* hexagonal Gd2O2S: DFT-r2SCAN magnetic moment 0.00 Bohr magnetons per atom
* Ga2Sb2Te5 [C2/m]: rev-vdW-DF2 ΔH_f -0.13 eV per atom
* Zn3Y [Pnma]: DFT-r2SCAN ρ 6.56 g cm⁻³, ΔE vs. competing phases -4 meV per atom, atomization energy per atom 2.54 eV per atom, DOS at the Fermi level 0.42 per eV per atom
* AgSrP [P63/mmc], neutral vacancy on the Sr sublattice (VSr): DFT-r2SCAN ΔM_tot per vacancy 0.00 Bohr magnetons
* Cd2SbBr [I-42d]: r²SCAN+rVV10 ρ 5.18 g cm⁻³, ΔE vs. competing phases 75 meV per atom, atomization energy per atom 2.08 eV per atom
* BiCo2O6 [P42/mnm]: DFT-r2SCAN ΔH_f -0.99 eV per atom
* Sn2In5Pt2Gd [I-4m2]: DFT-r2SCAN average volume per atom 23.2 Å³ per atom
* Pt2Cr [I4/mmm]: DFT-r2SCAN average volume per atom 14.5 Å³ per atom
* AlMg2AsN4 [P1]: DFT-HSE06 theoretical direct gap E_g^dir 3.88 eV, theoretical E_g (with SOC) 3.88 eV
* ordered Cd0.875Zn0.125Te [F-43m], Li-on-Zn substitution (LiZn): the study of a defect (r²SCAN+rVV10, against HSE06's band edges) defect formation energy E_f (E_F at midgap, most favorable chemical potentials) 0.00 eV, defect formation energy at mid-gap on the lowest-energy site under the most favorable growth conditions 0.00 eV
* ordered CsSnI0.5Cl2.5 [Amm2]: G0W0 with spin-orbit coupling theoretical energy band gap 2.16 eV
* ZnSiAsP [I212121]: DFT-HSE06 magnetic moment 0.00 Bohr magnetons per atom
* TbMgGa3 [I-4m2]: DFT-r2SCAN ΔH_f -0.48 eV per atom
* Pb4Mn4Ce3 [Immm]: DFT-r2SCAN (remark: the magnetic order is undecided) maximum on-site magnetic moment 4.07 Bohr magnetons, saturation magnetization 0.05 T, abs(P(E_F)) 7 %
* PdNbSi [Pnma], (210)-oriented surface: DFT-r2SCAN (remark: on (210), next to Nb) dissociation barrier of adsorbed CH4 (r2SCAN) 0.98 eV, r2SCAN CH4(g) dissociative chemisorption barrier 0.726 eV, energy of the CH4 dissociation transition state with the r2SCAN functional 0.73 eV
* CdMg2SeS2 [Cmc21], interstitial Cu (Cu_i): the study of a defect (r²SCAN+rVV10, against HSE06's band edges, with one trapped carrier's self-interaction removed) defect formation energy E_f (E_F at midgap, most favorable chemical potentials) 0.95 eV, interstitial formation energy at mid-gap (elemental reference) 0.95 eV
* SrNb2O4 [Pbcm]: DFT-HSE06 optical permittivity ε_opt 7.60, frequency of the lowest-lying optic mode at the zone centre 44 cm⁻¹, highest zone-centre vibrational frequency including the LO shift 722 cm⁻¹
* Sn2HfO6 [Pbcn]: DFT-r2SCAN ρ 7.86 g cm⁻³, ΔE vs. competing phases 24 meV per atom, atomization energy per atom 5.81 eV per atom
* β-GaS [P63/mmc], interstitial Na: the study of a defect in DD-RSH-CAM (with r²SCAN+rVV10's lattice and size correction) DD-RSH-CAM donor transition level below the conduction band minimum 0.34 eV, DD-RSH-CAM acceptor ionisation energy of the defect, measured from the valence band edge 2.42 eV, min(E_T − E_V, E_C − E_T) for the deepest defect level in DD-RSH-CAM 0.34 eV
* ordered PtSe0.25S0.75 [P-4m2]: HSE06 with spin-orbit coupling where it matters, averaged at 300 K, over all directions direction-averaged hole mass from HSE06 0.70 m₀
* Al15Ag16BTe8Se24 [P1], (11-2)-oriented surface: DFT-r2SCAN surface energy γ 0.41 J/m^2
* alpha-AlTi3C2, (0001)-oriented surface: the study of a molecule's splitting in DFT (r²SCAN, on a path from the gas that only a learned potential relaxed) (remark: on the Ti side of (0001)) r2SCAN H2O(g) dissociative chemisorption barrier 0.00 eV
* BeZn3O4 [I-42m]: HSE06+D3 ΔH_f -1.83 eV per atom
* In16PdGe16Te47 [Cm]: r²SCAN+rVV10 ρ 5.97 g cm⁻³, ΔE vs. competing phases 21 meV per atom, atomization energy per atom 3.12 eV per atom